First-principles data

crystal, space group, method, direction-averaged hole mass mh (harmonic mean) [m0]
InAsS4, No. 82, DFT (r2SCAN), 0.978